Within PBEsol ΔSCF on r2SCAN+rVV10 geometries, a C atom (bonded to 2 H, O and C) of intact adsorbed BuOH on clean Co(0001) surface (coverage 1.19 per nm²) (remark: not checked against measurements) is found to have a core-level C 1s binding-energy shift (relative to C bonded to 2 H, O and C in gaseous BuOH, after adding the adsorbate-free surface's work function) of -0.65 eV.
Within HSE06 ΔSCF on r2SCAN+rVV10 geometries, a C atom (in C6H16NSi; bonded to H, 2 C and N; one of 2 alike) of reacted SiH3(NiPr2) (split into C6H16NSi (on Ga and N) and H (on Ga)) on pristine GaN(10-10) (coverage 1.01 per nm²) (remark: not checked against measurements; other products may be lower) is found to have a core-level C 1s binding-energy shift (relative to C bonded to H, N and 2 C in gaseous SiH3(NiPr2)) of 0.06 eV.
Within RPBE ΔSCF on r2SCAN+rVV10 geometries, a C atom (bonded to H, 2 C and Ru, and to Ni of the surface) of intact adsorbed Ru(EtCp)2 on clean NiSi(010) surface (indexed in Pnma with b as the shortest axis) (coverage 0.44 per nm²) (remark: not checked against measurements; the thin slab distorts; the surface is metastable, as it has a lower form; partly dissociated, with a bond stretched by over 18%) is found to have an EB(C 1s) + Φ(adsorbate-free surface) − EB(C 1s of C bonded to H, 2 C and Ru in gaseous Ru(EtCp)2, heavy neighbors at 1.43, 1.43 and 2.18 Å) of -0.66 eV.
Within r2SCAN ΔSCF on r2SCAN+rVV10 geometries, a C atom (in a molecule with no bond to the surface; bonded to H and 2 N; C-N 1.33 to 1.35 Å) of intact adsorbed 1,2,4-triazole on α-Al2O3 (0001) (hydroxylated, bridging OH: 15.3 nm⁻²) (coverage 0.73 per nm²) (remark: not checked against measurements) is found to have a core-level C 1s binding-energy shift (relative to C bonded to H and 2 N in gaseous triazole, 1.32 and 1.36 Å from its heavy neighbours) of -1.28 eV, an initial-state part of the C 1s shift (relative to C bonded to H and 2 N in gaseous triazole, 1.32 and 1.36 Å from its heavy neighbours) of -0.35 eV and a final-state (screening) part of the C 1s shift (relative to C bonded to H and 2 N in gaseous triazole, 1.32 and 1.36 Å from its heavy neighbours) of -0.93 eV.
The N-N pair (N_i–N_i) in 4H-SiC (4H polytype, charge -2, on the C site with 4 Si at 1.88 to 1.90 Å, atom: C with 2 N at 1.44 Å and 2 Si at 1.82 Å, 1.4 Å from the defect) was studied in HSE06 ΔSCF on r2SCAN geometries (remark: such values missed their lab check), where its C 1s BE shift referenced to the same crystallographic site in the pristine host equals 0.40 eV and its C 1s BE shift referenced to the mean over C sites in the pristine host equals 0.37 eV.
Within HSE06 ΔSCF on r2SCAN+rVV10 geometries, a C atom (bonded to 2 O and C, and to Ge of the surface) of intact adsorbed CF3COOH on Ge(100)-p(2×2) (clean, buckled dimers) (coverage 0.78 per nm²) (remark: not checked against measurements) is found to have a ΔBE(C 1s) vs. C bonded to 2 O and C in CF3COOH(g) of -5.05 eV.
A C atom (in C3H8O2V; bonded to 3 H and C; one of 2 alike) of the adsorbed product of the step O-VO(OiPr)2* → O-VHO(OiPr)* + Me2C=O (earlier: VO(OiPr)3 binds at O-H and loses OiPr as iPrOH) on hydroxylated α-cristobalite SiO2(101) (single silanols, 4.9 OH/nm²) (coverage 0.61 per nm²) was studied in r2SCAN ΔSCF on r2SCAN+rVV10 geometries (remark: not checked against measurements; the product may have lower forms), where its core-level C 1s binding-energy shift (relative to C bonded to 3 H and C in gaseous VO(OiPr)3) equals -0.04 eV, its initial-state part of the C 1s shift (relative to C bonded to 3 H and C in gaseous VO(OiPr)3) equals 0.55 eV and its final-state (screening) part of the C 1s shift (relative to C bonded to 3 H and C in gaseous VO(OiPr)3) equals -0.59 eV.
Within RPBE ΔSCF on r2SCAN+rVV10 geometries, a C atom (in C6H7; bonded to 3 C, and to Al of the surface) of reacted Pt(MeCp)Me3 (split into C3H9Pt (on Al) and C6H7 (on Al)) on clean Al(111) surface (coverage 0.91 per nm²) (remark: not checked against measurements; other products may be lower; a charge-transfer final state, so the main line may lie higher) is found to have a core-level C 1s binding-energy shift (relative to C bonded to 3 C and Pt in gaseous Pt(MeCp)Me3, after adding the adsorbate-free surface's work function) of -1.41 eV.
Within RPBE ΔSCF on r2SCAN+rVV10 geometries, a C atom (in C6H18N3Si; bonded to 3 H and N; C-N 1.45 Å) of reacted SiH(NMe2)3 (split into C6H18N3Si (on Pt) and H (on Pt)) on clean Pt(111) surface (coverage 0.94 per nm²) (remark: not checked against measurements; other products may be lower; the hole is probably overscreened in this small cell) is found to have an EB(C 1s) + Φ(adsorbate-free surface) − EB(C 1s, C bonded to 3 H and N in gas-phase SiH(NMe2)3) of -0.11 eV.
Within HSE06 ΔSCF on r2SCAN+rVV10 geometries, a C atom (bonded to 2 H and 2 C; one of 2 alike) of intact adsorbed BuPO3H2 on hydroxylated anatase TiO2(001), with 4.7 terminal OH per nm² (coverage 0.78 per nm²) (remark: not checked against measurements; the real surface's full reconstruction is left out) is found to have a core-level C 1s binding-energy shift (relative to C bonded to 2 H and 2 C in gaseous BuPO3H2, a mean over 2 such atoms) of -0.23 eV.
A C atom (bonded to 3 H and N; one of 8 alike) of intact adsorbed Zr(NMe2)4 on bare Ir(111) (coverage 0.98 per nm²) was studied in PBEsol ΔSCF on r2SCAN+rVV10 geometries (remark: not checked against measurements), where its core-level C 1s binding-energy shift (relative to C bonded to 3 H and N in gaseous Zr(NMe2)4, a mean over 8 such atoms, after adding the adsorbate-free surface's work function) equals -0.61 eV.
Within PBEsol ΔSCF on r2SCAN+rVV10 geometries, a C atom (bonded to N and 2 C, and to Rh of the surface; one of 2 alike) of intact adsorbed benzotriazole on clean Rh(111) surface (coverage 1.01 per nm²) (remark: not checked against measurements) is found to have a core-level C 1s binding-energy shift (relative to C bonded to N and 2 C in gaseous benzotriazole, a mean over 2 such atoms, after adding the adsorbate-free surface's work function) of -0.83 eV.
Within PBEsol ΔSCF on r2SCAN+rVV10 geometries, a C atom (in C9H21O3Ti; bonded to 3 H and C; one of 6 alike) of the adsorbed product of the step O-H* + Ti(OiPr)4 → O-Ti(OiPr)3* + iPrOH on hydroxylated m-HfO2(001) slab with 7.6 bridge-bonded OH per nm² of surface (coverage 0.95 per nm²) (remark: not checked against measurements; the product may have lower forms) is found to have a core-level C 1s binding-energy shift (relative to C bonded to 3 H and C in gaseous Ti(OiPr)4) of -0.40 eV.
A C atom (in a molecule with no bond to the surface; bonded to 2 H, O and C) of intact adsorbed EtOH on amorphous Si3N4 with NH2 and NH surface densities of 4.3 and 4.3 nm⁻², respectively (coverage 0.86 per nm²) was studied in HSE06 ΔSCF on r2SCAN+rVV10 geometries (remark: not checked against measurements; one small patch, and a learned potential made the glass; the surface is metastable, as it has a lower form), where its C 1s core-electron binding-energy shift referenced to the C with 2 H, O and C neighbours in gas-phase EtOH equals -1.50 eV.
Within RPBE ΔSCF on r2SCAN+rVV10 geometries, a C atom (in CH3; bonded to 3 H, and to Ru of the surface) of the adsorbed product of the step InMe3 → InMe2* + Me* on Ru(0001) with one hcp-bound O atom per four top-layer Ru atoms (2×2 periodicity) (coverage 0.99 per nm²) (remark: not checked against measurements; the product may have lower forms) is found to have a chemical shift ΔEb of the C 1s core level, vacuum-referenced by adding the adsorbate-free surface's work function, relative to C bound to 3 H and In in an isolated In(CH3)3 molecule of -1.07 eV.
A C atom (in C2H3O2; bonded to 2 O and C) of reacted acetic acid (split into C2H3O2 (on Y) and H (on O)) on hydroxylated bixbyite Y2O3(111) surface with 3.1 bridging OH groups per nm² (coverage 0.52 per nm²) was studied in PBEsol ΔSCF on r2SCAN+rVV10 geometries (remark: not checked against measurements; other products may be lower; less sure, as electrons probably drifted into a level that the hole pulls down), where its ΔBE(C 1s) vs. C bonded to 2 O and C in AcOH(g) equals -2.57 eV.